Calculated properties

Compound; Space group; Case; Method; Remark; Result; observed
intermetallic TaMo6; No. 69; -; mBEEF; doubtful: it includes the strain energy of another functional's geometry; energy relative to the I4/mmm phase 29.91 meV/atom; -
GaHNaP; No. 186; -; DFT-PBEsol; -; m_e* 0.32 m0; -
Co2Pt5Ir3Si5; R3m; -; r2SCAN+rVV10; doubtful: it includes the strain energy of another functional's geometry; ΔH_f -0.03 eV per atom; -
intermetallic CoAgCuAl5; No. 156; -; DFT-r2SCAN; -; "calculated density 5.127 g/cm³; average nearest-neighbor distance 2.417 Å; lattice constant a 4.184 Å; unit-cell edge length c 7.802 Å; average Co-site bond length (11 nearest neighbors) 2.579 Å"; -
NaLiHfF6; P312; -; DFT (LDA); -; V/N 11.5 Å^3/atom; -
Ge2Si7Sn3; No. 156; -1% biaxial strain in the (11-20) plane; DFT-PBEsol; -; "strain-induced change in total energy 2.292 meV/atom; mean in-plane stress (negative in compression) -1.437 GPa"; -
magnesium cadmium mercury telluride Mg2CdHgTe4; No. 82; -; TASK; -; m_e* 0.25 m0; -
Pd5Ag2As; I4/mmm; -; DFT-r2SCAN; -; calculated bandgap energy 0.00 eV; -
magnesium platinum gallium germanide Mg4Pt2GaGe; No. 187; -; mBEEF; -; V/N 17.4 Å^3/atom; -
AsSSc3Se; No. 44; -0.5% biaxial strain in the (001) plane; MS-B86bl; -; calculated bandgap energy 0.00 eV; -
NiAs-type baria; No. 194; -2.4% biaxial strain in the (11-20) plane, other dimensions held; G0W0+BSE; -; "R(589 nm) 14.41 %; refractive index at a wavelength of 589 nm 2.224"; unstrained BaO (Fm-3m): refractive index = 1.98 (at 589 nm, made by fusion)
Al2BInN4; No. 8; -; HSE06@PBE; -; calculated lowest direct band-gap energy E_dir 3.282 eV; -
CaMg2Ag4; I4/mmm; -; DFT-PBEsol; -; calculated bandgap energy 0.00 eV; -
C5Ge2Si7; No. 160; -; DFT-HSE06; -; near-Fermi-level density of states (DOS, window half-width ≈ 0.4 eV) 0.159 states/eV per atom; -
Ca2Au2Cd3; C2/m; -; BEEF-vdW; -; near-Fermi-level density of states (DOS, window half-width ≈ 0.2 eV) 0.447 states/eV per atom; -
Mg3WN4; C2/m; -; DFT-HSE06; -; "calculated lowest direct band-gap energy E_dir 3.726 eV; reciprocal of the direction-averaged inverse hole effective mass 0.784 m0"; -
BaRhO6Br; P312; on the lattice of BaRhO6I; DFT-r2SCAN; -; "elastic stiffness coefficient c44 32.65 GPa; ν (Hill average) 0.277; polycrystalline longitudinal sound velocity 5.162 km/s; polycrystalline shear wave velocity 2.869 km/s; Debye temperature from elastic wave velocities 383.4 K"; -
Sr3NiAs2O9; P-3m1; -; r2SCAN-L; -; total magnetic moment per atom 0.13 μ_B/atom; -
potassium gold hydride K4AuH3; No. 69; -; SevenNet-0 (machine-learned potential); -; V/N 27.1 Å^3/atom; -
Mn8Ge; I4/mmm; +0.8% biaxial strain in the (001) plane; PET-OMat-S (machine-learned potential); -; "strain-induced change in total energy 0.699 meV/atom; mean in-plane stress (negative in compression) 1.154 GPa"; -
BaFPRu; No. 129; -; DFT-PBEsol; -; near-Fermi-level density of states (DOS, window half-width ≈ 0.2 eV) 0.287 states/eV per atom; -
intermetallic Ta2Ru4CoNi; No. 123; -2% uniaxial strain along [001]; DFT-HSE06; -; near-Fermi-level density of states (DOS, window half-width ≈ 0.2 eV) 0.609 states/eV per atom; -
Al3AsInN3; No. 156; -; SCAN+rVV10; -; V/N 14.1 Å^3/atom; -
cobalt iridium rhodium silicide Co4IrRhSi2; No. 115; -; DFT-PBEsol; -; total magnetic moment per atom 0.72 μ_B/atom; -
CH3Cl; No. 36; -; rVV10; -; V/N 11.3 Å^3/atom; -
ZnGa2S4; P-3m1; on the lattice of ZnIn2S4; HSE06+D3; -; calculated bandgap energy 1.11 eV; -
scandium aluminum gallium nitride Sc5AlGaN7; No. 160; -; PET-OMat-S (machine-learned potential); -; "arithmetic mean of the Voigt and Reuss shear moduli 130.1 GPa; E_Hill 319.5 GPa; elastic stiffness coefficient c11 392.6 GPa; elastic stiffness coefficient c12 112.5 GPa; elastic stiffness coefficient c13 80.17 GPa; elastic stiffness coefficient c33 431.3 GPa"; -
intermetallic CuAg6Sn2; No. 189; -; SG4; doubtful: the k-mesh, or the interpolation on it, may be too coarse; near-Fermi-level density of states (DOS, window half-width ≈ 0.2 eV) 0.246 states/eV per atom; -
SrLiZnAs2; I-4m2; -; DFT-PBEsol; -; V/N 20.2 Å^3/atom; -
C4CoLiO4; No. 215; -; DFT-HSE06; -; calculated bandgap energy 5.42 eV; -
cadmium molybdenum nitride CdMoN2; No. 186; -1% uniaxial strain along [0001]; PET-MAD-S 1.6 (machine-learned potential); -; V/N 11.9 Å^3/atom; -
GeSeSn2Te2; No. 156; -3% biaxial strain in the (0001) plane; DFT-r2SCAN; -; "strain-induced change in total energy 12.54 meV/atom; mean in-plane stress (negative in compression) -2.202 GPa"; -